Calculated properties

NO adlayer on the Al-terminated RuAl(100) surface, surface cell area 1.07 nm² / rev-vdW-DF2 (remark: not checked against measurements; the surface itself rearranges; at best metastable in rev-vdW-DF2; the program warned about an electronic state) / average binding energy per adsorbate at 12.1 per nm², with negative meaning bound -2.39 eV
originally bare rutile-type TiO2(110) slab with 3.5 O nm⁻² removed and 2 Cl added in place of each, 1.15 nm² surface cell / r2SCAN+rVV10 (remark: sensitive to the slab's thickness) / back bonds broken per computational cell 0.0
gas-phase DI process e⁻ + NbF5(AsH3) → 2e⁻ + NbF5⁺ + AsH3 / ωB97M-V//ωB97X-D3(BJ) (remark: not checked against measurements) / thermodynamic energy threshold E_thr at 0 K 13.58 eV
diamond cubic Si, H_i–Fe_i pair, total magnetic moment 2 μB for q = +1 and 3 μB for q = 0, metastable configuration at q = 0 / HSE06 (remark: such values missed their lab check) / ΔE_rel at q = +1, initial geometry q = 0 0.51 eV
Si3N4(0001) (β phase, NH2: 6.0 nm⁻², NH: 6.0 nm⁻²), N atom (in C2H9N2Si; bonded to 2 H and Si) of the adsorbed product of the step N-SiH(NMe2)2* + NH3 → N-SiH(NH2)(NMe2)* + HNMe2 (earlier: SiH(NMe2)3 binds at N-H and loses NMe2 as HNMe2), surface coverage 0.67 nm⁻² / r2SCAN on r2SCAN+rVV10 geometries (remark: the product may have lower forms) / Bader charge on N in the ground state -1.63 e / q_Bader(N) with the core hole (hole charge included) -1.41 e / adsorbate Bader electron gain in the core-hole state (overstates charge transfer) 0.11
adsorbed NH on bare Ir(111), adsorbed as the whole molecule, 0.98 per square nanometre / vdW-DF2 (remark: the same calculation in r2SCAN+rVV10 missed its lab check) / adsorption energy, defined as E(adsorbate/surface) − E(surface) − E(free adsorbate) -3.97 eV
amorphous SiO2 surface with an OH density of 4.1 nm⁻², reaction [C2H3O2]* + HfCp(NMe2)3 → NMe2* + [C2H3O2]Hf(C5H5)(NMe2)2 (HfCp(NMe2)3 = (cyclopentadienyl)tris(dimethylamido)hafnium) at a full inhibitor layer of acetic acid (bound by AcOH + OH* → C2H3O2* + H2O; 3.4 per nm²), 1.45 nm² supercell / HSE06-D3(BJ)//r2SCAN+rVV10 (remark: not checked against measurements; one patch of a glass that a learned potential made; the separated products may be too high; the slab has a lower form) / overall energy change of reaction from isolated reactants to isolated products -0.38 eV
non-crystalline InGaZnO4 formed by cooling at 3 kelvin per picosecond, O atom (neighbours Zn at 1.99 Å (which has 4 O), Zn at 2.00 Å (4 O), Ga at 2.06 Å (5 O), In at 2.25 Å (5 O); 2.3 Å from the defect) at an O vacancy (charge +2; the missing O was bonded to 1 In, 1 Ga and 2 Zn; nearest metals Zn at 1.8 Å, Zn at 1.8 Å, Ga at 2.7 Å, In at 3.0 Å and Zn at 3.0 Å) / HSE06 ΔSCF on r2SCAN geometries (remark: not checked against measurements; a learned potential made the glass; includes a lasting rearrangement of the glass; without the cell's charged background, about 0.2 eV higher per unit of positive charge) / O 1s core-level shift (CLS) from the mean O binding energy in the pristine film 0.45 eV
CH2NH_ad → CHNH_ad + H_ad on Al-terminated γ-TiAl (110) / rev-vdW-DF2 (remark: this method missed its lab check) / activation energy (E_a) relative to the adsorbed reactant state 0.32 eV / apparent activation energy relative to the gas-phase reactant -1.32 eV
gas-phase reaction Ge(CH2SiMe3)Cl3 → GeCl3 + CH2SiMe3 / PBE0-D3(BJ) / bond strength as the dissociation enthalpy at T = 298 K 324.6 kJ/mol / reaction entropy change at 298 K, 1 bar 204 J/(mol K)
elementary step SiCl(CH3)3* + * → Si(CH3)3* + Cl* on Ru(0001) / RPBE//rev-vdW-DF2 (remark: not checked against measurements) / reaction energy E_rxn, non-interacting separate adsorbates -0.53 eV
tetragonal TiAl3 (space group #139), vacancy-assisted Fe migration, on the Al sublattice, in a pair with one Al vacancy / r2SCAN / net Bader charge of the Fe atom in the transition state -0.76 e / transition-state iron magnetic moment 2.79 Bohr magnetons / V_rel (saddle point) -4.0 Å^3 / closest Fe-Al contact in the saddle-point configuration 2.63 Å / closest Fe-Ti contact in the saddle-point configuration 2.76 Å
Pt2Si (space group I4/mmm), interstitial Si / RPBE (remark: the same calculation in r2SCAN missed its lab check on diffusion in compounds) / in-plane migration energy E_m (⊥ c) 1.06 eV / basal-plane diffusion activation energy Q, E_f + E_m, stoichiometric composition at 300 °C 3.82 eV
HfO2 (polar orthorhombic, No. 29) doped with Sc and Ta on 3.12% and 3.12% of the cation sites respectively, unstressed, one Hf30ScTaO64 SQS, uniform polarization inversion, polar → tetragonal → reversed polar / LDA (remark: not checked against measurements) / energy barrier to polarisation reversal, ΔE_b 77.7 meV per formula unit / reaction energy of polarization switching, E_final − E_initial, without dopant rearrangement -0.1 meV per formula unit / switched charge density along c divided by two (P_s) 57.0 μC cm⁻²
hydroxylated monoclinic ZrO2(-111), with 4.5 bridging OH per nm², HfI4 adsorbed, 1.33 nm² cell, gas at 10 Pa / transition-state theory on ωB97M-V//r2SCAN+rVV10 (remark: not checked against measurements; includes a rearrangement of the surface) / log10 of the equilibrium fractional coverage by the intact molecule at 250 °C, ignoring reactions 0.0
GaMe3 adsorbed on hydroxylated α-Al2O3(0001), with 15.3 bridging OH per nm², adsorbed as the whole molecule, 0.73 per square nanometre / RPA+rSE@PBEsol//r2SCAN+rVV10 (remark: not checked against measurements) / adsorption energy, defined as E(adsorbate/surface) − E(surface) − E(free adsorbate) -1.12 eV
beta-Ga2O3 (space group #12), Pd diffusing interstitially, path: the lowest for long-range travel along one line, charge +2 / PBEsol (remark: a rival form or path lies close; not checked against measurements) / lowest principal component of the activation elastic dipole tensor, transition state minus the orientation average of the ground state (positive if the crystal expands) -4.6 eV / intermediate principal value of the saddle-point elastic dipole tensor relative to the orientation-averaged ground state (positive = expansive) 2.2 eV / largest eigenvalue of ΔP_ij = P_ij(saddle) − ⟨P_ij(ground state)⟩ averaged over orientations (positive for lattice expansion) 10.0 eV
clean (001) surface of C54-TiSi2, reaction MoOF4 → MoOF3* + F*, 1.57 nm² supercell / rev-vdW-DF2//r2SCAN+rVV10 (remark: not checked against measurements; its electronic state is in doubt; other bonds change too; the slab has a lower form) / reaction energy to the adsorbed products, relative to the separated reactants -5.27 eV
t-phase HfO2 (P42/nmc) with 3.12% Ba (cation-site basis) and 1.56% compensating O vacancies (O-site basis), in-plane lattice fixed to the polar phase's (111) plane at 0% biaxial strain, most stable orientation of this phase, one Hf31BaO63 special quasirandom structure / r2SCAN+rVV10 (remark: the tetragonal cell is distorted, and is tetragonal only on average) / ⟨Z*⟩ of Ba 2.78 e / ⟨Z*⟩ of Hf 5.24 e / ⟨Z*⟩ of O -2.62 e
reaction iPr-amd* → CH3CH(CH3)NC(CH3)NC(CH3)CH3* + H* on Cu(111), iPr-amd: N,N'-diisopropylacetamidinate / optB88-vdW//rev-vdW-DF2 (remark: the same calculation in rev-vdW-DF2 missed its lab check) / activation energy (E_a) relative to the adsorbed reactant state 1.12 eV
polar orthorhombic (Pca21) HfO2 with Al on 3.12% of the cation sites and F on 1.56% of the anion sites, stress-free, one quasi-random Hf31AlO63F cell, uniform polarization reversal through the tetragonal structure / r2SCAN (remark: not checked against measurements; the tetragonal structure is distorted) / energy barrier to polarisation reversal, ΔE_b 72.3 meV per formula unit / reaction energy of polarization switching, E_final − E_initial, without dopant rearrangement 9.9 meV per formula unit / switched charge density along c divided by two (P_s) 48.3 μC cm⁻²
TS1 for Si–N bond cleavage in Si(NH2)F2–N(SiH3)2 (silicon nitride cluster model) by HF2⁻ in water, 3 further explicit waters, etchant at 1 mol/L, associative path; at this point: Si-F forms / ωB97M-V/SMD//B3LYP-D4 / Si-N Wiberg bond order (bond to the leaving group) 0.78 / IAO net charge q(Si) of the central atom 1.92 e / IAO charge on the leaving N -1.34 e / Wiberg bond index of the forming Si–F bond 0.10
an interstitial N2 molecule in amorphous In-Ga-Zn oxide (In:Ga:Zn = 2:1:1), at a site beside a void where it rests at charge 0 as an N2 molecule, with N bonded to no metal, and N bonded to no metal, Fermi level at the conduction band minimum, against N2 gas / HSE06 (relaxed in HSE06) (remark: a learned potential made the glass; not checked against measurements; without dispersion; one site in one model) / formation energy in charge state 0 0.17 eV
Mn at the coherent interface of Cu(111) with two sheets of h-BN, one solute atom per 0.66 nm², matched at 1:1 surface cells, rotated by 0°, BN strained by 0.7% and 0.7% / r2SCAN+rVV10 (remark: not checked against measurements; an idealized interface, with no sites tried inside the BN; includes a transfer of charge that parted faces wouldn't have) / free-surface segregation energy of a substitutional solute in bulk copper, segregated to the BN fracture surface (negative if bound) 3.24 eV
SiH3SiH2 on (CH3)3CN/Mo(110) at a precoverage of 1.7 (CH3)3CN/nm², surface cell area 1.75 nm² / r2SCAN+rVV10//rev-vdW-DF2 (remark: the same calculation in rev-vdW-DF2 missed its lab check on clean surfaces; the clean surface's cell may differ in width) / adsorption energy relative to that on the clean surface (positive = destabilized) -0.13 eV
gas-phase dissociative electron attachment e⁻ + SnMe(OMe)3 → SnMe(OMe)2⁻ + OCH3 / PBE0-D3(BJ)//ωB97X-D3(BJ) (remark: not checked against measurements) / thermodynamic energy threshold E_thr at 0 K 0.74 eV
cubic GaAs, F_As, charge +1, spin 1/2, about Cs symmetry, nucleus: Ga with 4 As at 2.45 to 2.47 Å, 4.06 Å from the atom with the most spin / r2SCAN on HSE06 geometries (remark: this charge is never the stable one) / site spin magnetisation (Voronoi-cell integration) 0.021 electrons
a-InZnO (In:Zn = 2:1), O vacancy holding one H (charge 0; as H on metal; the missing O was bonded to 2 In and 1 Zn; nearest metals In at 2.0 Å, In at 2.0 Å, Zn at 3.0 Å, Zn at 3.3 Å and In at 3.7 Å) / r2SCAN (remark: not checked against measurements; a learned potential made the glass; it may ionize in a larger cell; this form is never the stable one in HSE06) / standard deviation σ of the entire In, Ga and H hyperfine pattern in ESR 458.9 mT / root-mean-square width of the entire electron spin resonance spectrum arising from indium, gallium and hydrogen hyperfine interactions (neglecting the nucleus that broadens it most) 39.2 mT / PR_spin (fraction of cell, ≈170 atoms) 0.036
substitutional V on the Ta site in amorphous Ta36Si14N50, unweighted average over sites / r2SCAN (remark: a learned potential made the glass) / Bader charge of V 1.42 e / QTAIM atomic volume of V 9.0 Å^3 / μ(V) 1.60 Bohr magnetons / d_min(V–X), X = any neighbouring atom 2.01 Å
Cl occupying the oxygen site in amorphous 2:3:1 In-Ga-Zn oxide, in place of O that had bonds to Ga (1.86 Å), Zn (2.05 Å) and In (2.10 and 2.30 Å), n-type limit (E_F at CBM), ½Cl2 and ½O2 reservoirs / HSE06 (remark: a learned potential made the glass; not checked against measurements; one site in one model; the ion has left its site, so it's more like an interstitial near a neutral vacancy) / formation energy in charge state -1 3.29 eV
graphite(0001) surface, one impact of a neutral 5 eV Ar atom, polar angle of incidence 60°, impact parameters of 1.38 Å and 1.31 Å with respect to two first-layer C atoms, surface temperature 0 K / r2SCAN molecular dynamics (remark: not checked against measurements; one trajectory, not a mean) / no. of slab bonds still broken at the end 0.00
O-covered Ni(111) surface (atomic O adlayer), surface cell area 0.85 nm² / rev-vdW-DF2 / work function at a coverage of 9.4 per nm² 6.56 eV / q_Bader per adsorbate (average, 9.4 nm⁻²) -0.78 e / work function at a coverage of 10.6 per nm² 6.71 eV / q_Bader per adsorbate (average, 10.6 nm⁻²) -0.76 e / work function at a coverage of 11.8 per nm² 6.83 eV / q_Bader per adsorbate (average, 11.8 nm⁻²) -0.74 e